Computed values

Task: estimate the hybrid DFT (HSE06) result for gallium-site manganese (Mn_Ga) in cubic GaP (lowest-energy configuration for each charge state) (remark: not checked against measurements).
Answer: Ω_rel at q = 0 2.8 Å3, min. slope of formation energy vs. (001) biaxial tensile strain across orientational variants of the defect, charge 0 -83 meV/%, maximum dE_f/dε over defect orientations for biaxial tensile strain in the (001) plane, charge state 0 15 meV/%, strain sensitivity of the defect formation energy under [110] uniaxial tensile stress, signed minimum over orientations (q = 0) -40 meV/% and rate of change of the formation energy with uniaxial-stress tensile strain along [110], q = 0, highest value over orientations 7 meV/%

Q: What does DFT (r2SCAN) give for interstitial aluminum (Alᵢ) in wurtzite GaN (lowest-energy structure on the migration pathway) (remark: not checked against measurements)?
A: The relaxation volume for q = +3, EF at the VBM is 13.1 Å3 and the relaxation volume in charge state +3 with the Fermi level at the conduction band minimum is 30.3 Å3.

Task: estimate the HSEsol result for a vacant lanthanum site (Va_La) in rhombohedral LaAlO₃ (R3̄c, No. 167) (lowest-energy configuration for each charge state) (remark: rough, as the host's stress is far from linear; not checked against measurements).
Answer: relaxation volume for q = -2, EF at the VBM 0.0 Å3 and relaxation volume in charge state -2 with the Fermi level at the conduction band minimum 3.5 Å3

Q: What does DFT (r2SCAN) give for substitutional C (C_W) in the off-centre configuration in tetragonal Si3 W5 (I4/mcm, No. 140) (W 4b site)?
A: The relaxation volume in a 192-site supercell is -7.0 Å3, the nearest defect atom–Si distance is 1.98 Å, the off-center displacement of the C defect atom is 1.08 Å and the net atomic charge of the C defect atom from Bader analysis is -1.62 e.

Q: What does RPBE give for a manganese substitutional (Mn_Co) in cubic Co (Fm3̄m, No. 225) (remark: this method missed its lab check)?
A: The Ω_rel is 2.5 Å3, the biaxial strain coefficient of the formation energy, (111) plane, tensile strain positive is -43 meV/% and the strain derivative of the defect formation energy under uniaxial tension along [100] is -8 meV/%.

Q: What does DFT (r2SCAN) give for silicon-site manganese (Mn_Si) in 4H-SiC (P6₃mc, No. 186) (lowest-energy configuration for each charge state) (remark: not checked against measurements)?
A: The relaxation volume for q = +1, EF at the VBM is 1.1 Å3, the relaxation volume in charge state +1 with the Fermi level at the conduction band minimum is 1.5 Å3, the change in formation energy per unit tensile biaxial strain in the (001) plane for charge state +1 with the Fermi level at the valence band maximum is -64 meV/% and the dE_f/dε (uniaxial stress ∥ [100], tensile ε > 0, q = +1, EF = E_VBM) is -25 meV/%.

Q: What does DFT (r2SCAN) give for an aluminum–vacancy defect pair (Al_Hf–Va_O) in m-HfO₂ (lowest-energy configuration for each charge state) (remark: not checked against measurements)?
A: The Ω_rel at q = 0 is -2.9 Å3.

Task: estimate the hybrid DFT (HSE06) result for interstitial tantalum (Taᵢ) in beta-Si₃N₄ (P6₃/m, No. 176) (lowest-energy configuration for each charge state) (remark: not checked against measurements).
Answer: relaxation volume for q = +1, EF at the VBM 3.7 Å3 and relaxation volume in charge state +1 with the Fermi level at the conduction band minimum 5.9 Å3

Task: estimate the DFT (r2SCAN) result for Al vacancy in Al5W (P6322) (the 2b Al site).
Answer: relaxation volume in a 216-site supercell -3.2 Å3 and minimum distance between the vacant lattice site and Al 2.65 Å

Task: estimate the DFT (r2SCAN) result for interstitial iridium (Irᵢ) in cubic Ir (Fm3̄m, No. 225) ((Ir-Ir)_Ir dumbbell interstitial, ~⟨100⟩ orientation).
Answer: relaxation volume in a 108-site supercell 29.3 Å3, vibrational entropy of formation 18.7 k_B and Bader charge of the Ir interstitial -0.03 e

Q: What does DFT (PBEsol) give for interstitial Be in alpha-quartz SiO2 (P3221) (in the lowest form on its migration path) (remark: not checked against measurements)?
A: The relaxation volume for q = +2, EF at the VBM is -3.1 Å3 and the relaxation volume in charge state +2 with the Fermi level at the conduction band minimum is 21.9 Å3.

Task: estimate the DFT (r2SCAN) result for a tungsten substitutional (W_C) in diamond (C) (lowest-energy configuration for each charge state).
Answer: relaxation volume for q = -1, EF at the VBM 15.7 Å3, relaxation volume in charge state -1 with the Fermi level at the conduction band minimum 14.9 Å3, lowest (most negative or least positive) strain derivative of the formation energy among defect orientations, (001) biaxial tension, charge state -1, Fermi level at the valence band maximum -822 meV/%, (dE_f/dε_∥)_max over orientations, (001) biaxial strain, tension positive, q = -1, EF = E_VBM -725 meV/%, lowest slope of formation energy vs. tensile strain among defect orientations, uniaxial stress along [110], charge -1, Fermi level at the valence band maximum -405 meV/% and maximum strain derivative of the defect formation energy over orientations, uniaxial tension along [110], charge state -1, Fermi level at the VBM -358 meV/%

Q: What does DFT (PBEsol) give for interstitial iron (Feᵢ) in bixbyite In₂O₃ (Ia3̄, No. 206) (lowest-energy structure on the migration pathway) (remark: a rival form or path lies close; not checked against measurements)?
A: The relaxation volume for q = +2, EF at the VBM is 12.1 Å3 and the relaxation volume in charge state +2 with the Fermi level at the conduction band minimum is 22.7 Å3.

Q: What does DD-r2SCAN give for zirconium-site calcium (Ca_Zr) in monoclinic ZrO₂ (lowest-energy configuration for each charge state) (remark: not checked against measurements)?
A: The relaxation volume for q = -2, EF at the VBM is 9.3 Å3, the relaxation volume in charge state -2 with the Fermi level at the conduction band minimum is 8.7 Å3, the change in formation energy per unit tensile biaxial strain in the (001) plane for charge state -2 with the Fermi level at the valence band maximum is -209 meV/% and the dE_f/dε (uniaxial stress ∥ [100], tensile ε > 0, q = -2, EF = E_VBM) is -125 meV/%.

Task: estimate the DFT (r2SCAN) result for a magnesium–hydrogen defect pair (Mg_Al–Hᵢ) in α-Al₂O₃ (lowest-energy configuration for each charge state) (remark: not checked against measurements).
Answer: relaxation volume for q = +2, EF at the VBM 9.7 Å3 and relaxation volume in charge state +2 with the Fermi level at the conduction band minimum 25.6 Å3

Task: estimate the hybrid DFT (HSE06) result for magnesium-site titanium (Ti_Mg) in B1 MgO (lowest-energy configuration for each charge state) (remark: not checked against measurements).
Answer: Ω_rel at q = 0 3.7 Å3